DFT results

We ran r2SCAN on a neutral selenium-on-tellurium antisite (next to 1 Cd and 3 Hg) in Cd2Hg4Se3Te3 (space group Cm) (36-site supercell) and found that its average outward displacement of the defect's nearest neighbors is -0.126 Å and its maximum atomic displacement in the host lattice is 0.172 Å. We ran PET-OMAD-S (machine-learned potential) on a (010)-oriented RbC surface (space group Pnma) (4.7 Å thick film) and found that its surface energy σ is 0.15 J/m2. When a (110)-oriented MnPd2In surface (space group Fm-3m) (6.7 Å thick film) is calculated with r2SCAN, the DOS near E_F (about ±0.2 eV) is 0.513 states/eV per atom and the largest atomic spin magnetic moment is 4.464 μ_B. We ran PBEsol on a (100) film of YZrGe (about 8 Å thick (on the ordered crystal's own axes), with Tb for the outermost Y) and found that its DOS near E_F (about ±0.2 eV) is 2.093 states/eV per atom, its spin polarization ratio near the Fermi energy is -53.15 % and its largest atomic spin magnetic moment is 5.830 μ_B.